We ran GGA-PBEsol on Sr2IrGe (R3m) (on the lattice of Sr2NiGe) and found that its N(E) within ~0.2 eV of EF is 0.860 states/eV per atom, its Fermi velocity averaged over the Fermi surface is 3.585 10⁵ m/s, its free-carrier plasma energy averaged over all directions is 4.043 eV, its bare in-plane plasma frequency ωp,ab is 4.679 eV, its orientation-averaged ρλ product is 15.47 10⁻¹⁶ Ω m² and its product of resistivity and electron mean free path in the ab plane is 11.95 10⁻¹⁶ Ω m².
When trigonal SrFe₂Sb₂ (P3̄m1, #164) is calculated with HSE12s (remark: doubtful: it relaxed to a cell whose proportions differ from the given one's by over 8%), the N(E) within ~0.2 eV of EF is 0.290 states/eV per atom, the spin polarisation near the Fermi level is -21.75 % and the max. atomic spin moment ms is 3.626 μ_B.